rhombohedral perovskite AlBiO₃, +2.4% uniaxial strain along [0001], other dimensions held by PW91 → m_h* (harmonic average over directions) 2.083 m0
tungsten molybdenum oxide W₃MoO₁₂ (I4mm, tetragonal), at 6 GPa by DFT-PBEsol (remark: doubtful) → m_h* (harmonic average over directions) 1.604 m0